First-principles data

compound  space group  case  method  remark  computed widest gap near the Fermi level [eV]  computed gap between filled and empty levels [eV]
Ti3SiO8  Pm  neutral Ti vacancy (site 1 of 3), 24-atom cell  SCAN0  doubtful  2.479  2.479